At the r2SCAN+rVV10 level, a B monomer on Zn(0001) (remark: the adatom is metastable, as it's lower once it enters or rearranges the surface; the adatom is partly embedded, or the surface buckles under it) shows a nearest-neighbor Zn distance at the lowest-energy site of 1.94 Å, a height h at the preferred adsorption site, above the top atom of the clean surface of 1.00 Å, a Bader charge at the most stable site of -0.72 e and an absolute value of the Hirshfeld-projected spin moment on the adatom, most stable site of 0.00 Bohr magnetons.